Simulation summary

| Compound | System | Theory | Remark | Optical permittivity perpendicular to c | Optical permittivity along c |
|---|---|---|---|---|---|
| wurtzite ZnO with Cd on 25% of the cation sites | (0001) film at +1% biaxial strain, one quasi-random Zn36Cd12O48 cell | PBEsol | the same calculation in r2SCAN+rVV10 missed its lab check; the gap is narrow, which makes responses unsure | 6.78 | 6.47 |